Calculated properties

Formula & Symmetry & Case & Functional & Remark & Result \\
\hline
the reaction PH3* → PH2* + H* on Al-terminated NiAl(100) & - & - & rev-vdW-DF2 & not checked against measurements & ΔrE for separately adsorbed species -1.22 eV \\
gaseous Ti(C5Me5) & - & name: (pentamethylcyclopentadienyl)titanium & binary-encounter-Bethe (BEB) theory on G0W0 levels//ωB97X-D3(BJ) & not checked against measurements; a ground state's spin is unsure & 50 eV total electron ionisation (EI) cross-section 31.0 Å²; 70 eV total electron ionisation (EI) cross-section 32.1 Å²; 100 eV total electron ionisation (EI) cross-section 30.8 Å²; 200 eV total electron ionisation (EI) cross-section 24.0 Å²; 500 eV total electron ionisation (EI) cross-section 14.0 Å²; 1000 eV total electron ionisation (EI) cross-section 8.45 Å² \\
Ga-Zn-O in the amorphous phase (Ga:Zn at. ratio 1:1) & - & Ga atom (bonded to 4 O; to 5 O without the defect; 1.91 Å from the defect) at an O vacancy (charge 0; the missing O was bonded to 1 Ga and 3 Zn; nearest metals Zn at 1.5 Å, Zn at 1.6 Å, Zn at 1.9 Å, Ga at 1.9 Å and Zn at 3.7 Å) & r2SCAN & such values missed their lab check; a learned potential made the glass & NQCC C_Q for Ga-71 15.2 MHz; EFG tensor asymmetry 0.54 \\
amorphous indium gallium zinc oxide with an atomic ratio of In:Ga:Zn = 2:1:2 & - & In atom (bonded to 6 O; to 7 O without the defect; 3.72 Å from the defect) at interstitial H (charge +1; as a hydroxyl; nearest metals Zn at 2.5 Å, Zn at 2.6 Å, In at 2.8 Å, In at 2.8 Å and In at 3.2 Å) & HSE06 on r2SCAN geometries & such values missed their lab check, which had only other elements; a learned potential made the glass; includes a lasting rearrangement of the glass; the sign means little, as η is near 1 & ¹¹⁵In NQCC (C_Q) 237 MHz \\
substitutionally Sb-doped MgZnO2 (Pmc21, 6.25% of Mg sites, 1.3×10²¹ cm⁻³) & - & ordered alloy, periodic neutral dopants, undoped r2SCAN lattice, site symmetry m, no SOC & HSE06 on r2SCAN geometries & not checked against measurements; another form is close in energy, and other methods may prefer it; the valence band edge is ill-defined & energy shift upon doping of the lowest component of the split valence band maximum -0.141 eV; share of the valence-band-edge spectral weight in the lowest split level 46 %; shift caused by doping in the second lowest of the levels split from the top of the valence band 0.088 eV; SW of the 2nd-lowest VBM sublevel 39 % \\
initially bare Si(100), with buckled dimers (p(2×2)), then modified (added HF: 6.8 per nm²) & - & recoil ejection of H from the surface, kick along the outward normal to the H atom, which has 1 H-Si bond to the surface and lies 1.88 Å below the highest atom, 1.18 nm² cell at 0 K, one trajectory after a recoil of 3.729 eV & r2SCAN molecular dynamics & - & magnetisation integrated within the H's atomic spheres at t = 2.13 fs 0.00 μB; magnetisation integrated within the H's atomic spheres at t = 4.97 fs 0.00 μB; magnetisation integrated within the H's atomic spheres at t = 9.29 fs 0.33 μB; magnetisation integrated within the H's atomic spheres at t = 15.43 fs 0.37 μB; magnetisation integrated within the H's atomic spheres at t = 23.41 fs 0.38 μB; magnetisation integrated within the H's atomic spheres at t = 33.91 fs 0.38 μB \\
cubic Sc2O3 & Ia-3 & interstitial Pd, with the pure elements as reservoirs & rev-vdW-DF2 with HSE06 band edges & a lower state may be missing; not checked against measurements & midgap formation energy 4.47 eV; ground-state defect charge for EF − EV = Eg/2 0.00 e \\
InGaZnO4 & P2/m & W on In's site next to a vacancy of Ga, Ga and Zn ordered in rows, charge -1, spin 1/2, on the In site with 6 O at a mean 2.19 Å, about C1 symmetry, nucleus: In with 6 O at 2.13 to 2.31 Å, 3.34 Å from the atom with the most spin & DD-PBE0 on HSE06 geometries & sensitive to the k-mesh & e²Qq/h of ¹¹⁵In 249 MHz; local spin population from Voronoi analysis 0.015 electrons \\
MFM capacitor at 0 V (ferroelectric: tetragonal P4mm KNbO3 (001), both electrodes: Ag (001)) & - & 17 cation planes thick, ending in NbO2, fcc Ag strained to fit the film, started as one domain, polarity named as it started, planes counted from the interface that the polarization points away from & r2SCAN+rVV10 & not checked against measurements; the film split into two opposed domains, so its polarization and field are only means & plane-resolved DOS at E = EF in cation plane no. 1 0.55 per eV per cation; plane-resolved DOS at E = EF in cation plane no. 2 0.0068 per eV per cation; plane-resolved DOS at E = EF in cation plane no. 3 0.44 per eV per cation; plane-resolved DOS at E = EF in cation plane no. 4 0.0054 per eV per cation; plane-resolved DOS at E = EF in cation plane no. 5 0.41 per eV per cation; plane-resolved DOS at E = EF in cation plane no. 6 0.0061 per eV per cation \\
amorphous In-Ga oxide (In:Ga = 1:2) & - & Ga atom (bonded to 4 O; 3.30 Å from the defect) at interstitial H (charge -1; as H on metal; nearest metals Ga at 1.6 Å, In at 1.9 Å, Ga at 2.9 Å, Ga at 3.3 Å and In at 3.6 Å) & LAK on r2SCAN geometries & such values missed their lab check; a learned potential made the glass; usually not the lowest form at this charge & NQCC C_Q for Ga-71 -21.9 MHz \\
4H-SiC & P63mc & P on C's site next to Sc on Si's site, in its lowest form at each charge & HSE06 & not checked against measurements & ε(+1/0) − E_VBM at ΔV/V = -1.5% (hydrostatic) 0.356 eV; ε(+1/0) − E_VBM at ΔV/V = +1.5% (hydrostatic) 0.328 eV; (+1/0) charge transition level above the VBM at -2% biaxial strain in the (001) plane 0.373 eV; (+1/0) charge transition level above the VBM at +2% biaxial strain in the (001) plane 0.168 eV; Fermi level above EV at which the stable charge state changes between +1 and 0, for the lowest-energy defect orientation at -1% strain under uniaxial stress along [100] 0.298 eV; Fermi level above EV at which the stable charge state changes between +1 and 0, for the lowest-energy defect orientation at +1% strain under uniaxial stress along [100] 0.292 eV \\
gaseous AlCl2(NiPr2) & - & name: dichloro(diisopropylamido)aluminium & binary-encounter-Bethe (BEB) theory on Hartree-Fock orbitals with an ωB97M-V threshold & this method missed its lab check & maximum total ionisation cross section by electron impact 26.0 Å² \\
low-cristobalite SiO2(101) carrying 4.9 single (Q³) SiOH groups per 100 Å² & - & reaction O-Al(NMe2)2* + NH3 → O-Al(NH2)(NMe2)* + HNMe2 (co-reactant's ligand exchange; following O-H* + Al(NMe2)3 → O-Al(NMe2)2* + HNMe2; the grafted Al is bonded to one O and one OH of the surface), cell area 1.63 nm² & HSE06-D3(BJ)//r2SCAN+rVV10 with a ωB97M-V cluster correction & r2SCAN+rVV10 missed its lab check on barriers; a higher saddle may lie on the way; the path ends above the lowest product, and the step's own rise may be far lower; the saddle covers only a later part of the step & overall energy barrier including desorption (largest rise from any state to a subsequent one) 1.90 eV \\
hexagonal lanthanum(III) oxide & P-3m1 & Zr_La–O_i, charge +2, at a 6-fold site of O, C1 symmetry, atom: the defect's O, with 1 O, 1 Zr and 3 La as neighbours & r2SCAN & - & largest principal self-force constant with all other atoms frozen 30.1 eV/Å²; on-site force constant along the intermediate principal axis (all other atoms fixed) 9.85 eV/Å²; smallest eigenvalue of the on-site force-constant matrix with all other atoms held fixed 1.53 eV/Å² \\
In-Zn-O in the amorphous phase (In:Zn at. ratio 2:1) & - & O atom (of a hydroxyl; neighbours Zn at 2.03 Å (which has 4 O), In at 2.17 Å (6 O), In at 2.40 Å (6 O); H at 1.000 Å; 1.0 Å from the defect) at two interstitial H from a split H2 (charge 0; as one H on metal and a hydroxyl; the metals nearest to either H are Zn at 1.6 Å, Zn at 2.4 Å, In at 2.5 Å, Zn at 2.6 Å and In at 2.7 Å) & LAK on r2SCAN geometries & such values missed their lab check; a learned potential made the glass & C_Q(¹⁷O) -4.42 MHz; EFG tensor asymmetry 0.64 \\
oxygen vacancy with incorporated sulfur near the interface between amorphous Al2O3 and the amorphous InGa3Zn2O8 beneath it & - & at a depth of 0.7 Å in amorphous Al2O3 from interface 1 & r2SCAN & one site in one model; one charge is only metastable; the passivant doesn't stay bonded at the defect; includes a wider rearrangement of the stack; an unsure charge correction; its depth differs with its charge; the same calculation in HSE06 missed its lab check & (+6/+5) charge transition level above the VBM of amorphous InGa3Zn2O8 1.92 eV \\